First-principles data

harmonic transition-state theory on RPBE//rev-vdW-DF2 predicts that the reaction Rh(acac)(cod)* → Rh(acac)* + cod* on Rh(211) precovered with 7.9 O per nm² (1.78 nm² cell, acac: acetylacetonate, cod: 1,5-cyclooctadiene) (remark: the surface itself rearranges; any barrier to entering the layer is left out; DFT didn't follow the whole path; may be too fast, as any rise to the separated fragments isn't counted) has a log10 of the reactive sticking coefficient at 300 °C, neglecting site blocking by the layer of -22.4.
HSE06 ΔSCF on r2SCAN+rVV10 geometries predicts that a C atom (bonded to F and 2 C, and to Hf of the surface) of intact adsorbed hexafluorobutadiene on bare monoclinic HfO2(001) (coverage 0.95 per nm²) (remark: its lab check passed, but had no case like this; the surface is metastable, as it has a lower form; at best metastable, as a reacted form is lower; a bond of the surface opens) has a BE(C 1s) relative to E$_{vac}$ of the surface prior to adsorption (single-line experimental calibration) of 292.07 eV.
HSE06 predicts that oxygen interstitial in low-density a-InGaZnO$_{4}$ with a density of 4.75 g cm⁻³ (at a site where it rests at charge 0 as a peroxide ion, with O bonded to Zn at 1.92 Å, In at 2.20 Å, and O bonded to In at 2.14 Å, In at 2.31 Å, Fermi level at the conduction band minimum, against ½O2) (remark: a learned potential made the glass; not checked against measurements, and a related check on crystals missed; one site in one model; includes a lasting rearrangement of the glass) has a defect formation energy E^f[X^q] for q = -2 of -0.92 eV.
HSE06 ΔSCF on r2SCAN geometries gives a Ga atom (neighbours O at 1.85, 1.89, 1.92, 2.03 and 2.30 Å; nearest metal Ga at 2.92 Å) in amorphous mixed oxide of indium, gallium and zinc in the atomic proportions 1:2:1 (defect-free, quenched sample 8) (remark: not checked against measurements; a learned potential made the glass) a Ga 2p chemical shift in binding energy, referenced to the average of all Ga sites in the defect-free film of 0.28 eV.
r2SCAN molecular dynamics gives one impact of a neutral 25 eV Ar atom on HCl-dosed β-Si$_{3}$N$_{4}$(0001) (2.7 nm⁻² HCl on 6.0 nm⁻² NH$_{2}$ and 6.0 nm⁻² NH) (incident along the normal, on a line that passes 1.67 Å from Cl 1.9 Å above the top and 1.51 Å from H 0.5 Å above the top, slab at 0 K, depths below the host's highest atom, negative above it) (remark: one trajectory, not a mean) a potential energy change at 38.5 fs of 1.19 eV, a potential energy change at 45.2 fs of 2.59 eV, a potential energy change at 57.8 fs of 9.08 eV, a potential energy change at 60.4 fs of 9.84 eV, a potential energy change at 125.4 fs of 13.68 eV and a potential energy change at 165.8 fs of 8.83 eV.
BEEF-vdW on rev-vdW-DF2 geometries predicts that an ordered monolayer of the alcohol C8H18O (R-OH → RO* + ½ H2, R = octyl) on pristine (110) facet of Mo (3.58 molecules per nm², 1 per cell) (remark: not checked against measurements) has a grafting energy per molecule from the vapour onto the ungrafted surface (favourable when negative) of -1.88 eV and a substrate work function before coating of 4.79 eV.
DD-PBE0 on HSE06 geometries predicts that a Si dopant on an Al site neighboring a Ge dopant on an Al site (SiAl–GeAl) in corundum (alumina) (charge +1, spin 1/2, about C1 symmetry) (remark: this charge is never the stable one) has a total spin population on the Al atoms of 0.01 electrons, a total spin population on the Ge atoms of 0.40 electrons, a total spin population on the O atoms of 0.58 electrons and a total spin population on the Si atoms of 0.00 electrons.
ωB97M-V/SMD//B3LYP-D4 gives the first intermediate in the aqueous cleavage of the Si-Si bond of SiH(SiH3)(OH)-SiH3 (a cluster model of silicon) by water (helped by NH3) (3 further explicit waters, etchant at 1 mol/L, associative path; at this point: adduct) a Wiberg bond order between the central Si and the leaving Si of 0.94, a partial charge on the central Si from IAO population analysis of 0.72 e and a q$_{IAO}$(leaving Si) of 0.33 e.
rev-vdW-DF2 gives the band of the Si-O stretch of OH bonded to Si (the lower in wavenumber of 2 such; one mode per cell) at the reacting site after the step O-H* + SiMe3(NC4H8) → O-SiMe2(NC4H8)* + CH4 on OH-terminated amorphous SiO$_{2}$ (4.1 OH nm⁻²) (1.5 nm² cell) (remark: such values missed their lab check in r2SCAN+rVV10; one small patch, and a learned potential made the glass; the product may have lower forms) a vibrational frequency in the harmonic approximation of 904 cm-1.
ωB97M-V/SMD//B3LYP-D4 gives Si–O bond cleavage in Si(OH)F$_{2}$-OSi(OH)$_{3}$ (a cluster model of SiO$_{2}$) by aqueous F⁻ in the presence of NH$_{4}$⁺ (3 further explicit waters, etchant at 1 mol/L, its parts already together, associative path) (remark: this method missed its lab check) a free energy of the pre-reaction complex with respect to the isolated reactants at 25 °C of -4.1 kJ mol⁻¹, a Gibbs free energy change at 25 °C from the separated reactants to transition state 1 (Si-F bond-forming step) of 14.8 kJ mol⁻¹, a ΔG for forming the first intermediate, an adduct, from the separate reactants at 25 °C of -28.1 kJ mol⁻¹, a relative free energy of TS2 at 25 °C (Si-O bond formation, separated reactants taken as zero) of 8.3 kJ mol⁻¹, a free energy of intermediate 2 (an adduct) with respect to the isolated reactants at 25 °C of 0.1 kJ mol⁻¹ and a free energy of the third transition state (3 hydrogen transfers) relative to the isolated reactants at 25 °C of 39.1 kJ mol⁻¹.
LDA gives AlN in the wurtzite structure with 12.5% Mg and 12.5% Zr cation substitution and sequential dopant filling of adjacent basal planes (stress-free, Al36Mg6Zr6N48 cell, uniform polarization reversal through the layered hexagonal structure) (remark: not checked against measurements) an energy barrier to polarisation reversal, ΔE$_{b}$ of 143.4 meV per formula unit, an energy of the polarization-reversed state with respect to the starting state, for a fixed dopant arrangement of 0.0 meV per formula unit and a ferroelectric polarization P$_{s}$ along c, half of the total reversal 2P_s of 127.6 μC/cm².
HSE06 gives F at an interstitial site neighboring a Sn dopant on a Ga site (F$_\text{i}$–Sn$_\text{Ga}$) in wurtzite gallium nitride [#186] (charge +1, spin 1/2, about C1 symmetry, nucleus: Sn with 4 N at 2.05 to 2.07 Å and 1 F at 2.23 Å, part of the defect, 4.08 Å from the atom with the most spin) a N↑ − N↓ in the atom's Voronoi cell of 0.000 electrons and a d-orbital spin population in the atom's PAW sphere of 0.001 electrons.
PBE0-D3(BJ)/SMD//B3LYP-D4 predicts that the aqueous reaction SiF3(N(CH3)(SiH3)) + H3PO4 → SiH3(NHCH3) + SiF3(OP(O)(OH)2) (undissociated molecules at 1 mol/L in pure water, no explicit solvent) (remark: checked against only a few measurements) has a G(products) − G(reactants) at 25 °C of -10.2 kJ mol⁻¹.
r2SCAN+rVV10 predicts that polar orthorhombic (Pca21) Hf0.5Zr0.5O2 ((011) film at -3% biaxial strain, one quasi-random Hf16Zr16O64 cell, uniform polarization reversal with the polar and spacer layers swapping roles) has a transition-state volume per cation of 32.64 Å³ and a calculated E$_{g}$ (at the transition state) of 4.67 eV.
r2SCAN predicts that In replacing Al near the interface of an amorphous Al$_{2}$O$_{3}$ layer on amorphous In$_{3}$GaZn$_{2}$O$_{8}$ (1.0 Å into the amorphous Al2O3 from interface 2, at a site bonded to 5 O) (remark: one site in one model; shallow levels aren't counted) has a lowest-formation-energy charge state across the whole amorphous In$_{3}$GaZn$_{2}$O$_{8}$ band gap of 0.00 e.
HSE06 on r2SCAN geometries gives an O atom (bonded to 1 Ga and 2 Zn; 3.09 Å from the defect) at an O vacancy (charge 0; the missing O was bonded to 1 Ga and 3 Zn; nearest metals Ga at 1.4 Å, Zn at 1.6 Å, Zn at 2.2 Å, Zn at 2.3 Å and Zn at 3.2 Å) in a-Ga-Zn-O (cation ratio Ga:Zn = 1:2) (remark: such values missed their lab check; a learned potential made the glass) a ¹⁷O NMR quadrupolar coupling parameter C_Q of 5.11 MHz.